Computed values

crystal, symmetry, case, functional, calculated VBM–CBM gap [eV]
tetragonal Pt4MgCa2Ge3, P-4m2, under biaxial strain of -3% in the (110) plane, HSE06, 0.0
monoclinic Zn3Cd2MgTe6, Cm, -, r2SCANh, 2.0
hexagonal Rh3Mn2Ge, P6_3/mmc, in the unit cell of Mn2Co3Ge, HSE06, 0.0
tetragonal InYCs2I6, P4/mmm, -, vdW-DF-cx, 0.0
monoclinic C10F4N4S4, P2_1/c, in the unit cell of C10H4N4S4, HSE03, 1.9
monoclinic SnAgCu4, C2, -, HSE06, 0.0
K2ZrTaO6, Fm-3m, -, HSE06, 0.0
orthorhombic Hg2MgS2Se, Cmc2_1, -, HSE06, 1.5
monoclinic Sn2Au3Co3, Pm, -, HSE06, 0.0
Co2Ga3, P-3m1, -1% uniaxial strain along [0001], vdW-DF-cx, 0.0
cubic Hf2Sc2O7, Fd-3m, -, r2SCAN0, 4.9
orthorhombic MoTa2W6Nb3, Immm, -, HISS, 0.0